DFT results

formula & symmetry & theory & remark & shortest Rh–neighbor distance in the first coordination shell [Å] & longest center-to-vertex distance in the Rh coordination polyhedron [Å] \\
\hline
Nb$_{3}$Co$_{2}$Rh & No. 8 & r2SCAN & - & 2.662 & 2.909 \\
RhSnTe & P21/c & HSE06 & - & 2.596 & 2.688 \\
RhMnNi$_{2}$Se$_{8}$ & No. 12 & r²SCAN+rVV10 & not the ground state & 2.454 & 2.472 \\
Rh3Co4Ni & Pm & PBEsol & - & 2.485 & 2.643 \\
WCo4Rh4 & Cm & PBEsol & - & 2.526 & 2.665 \\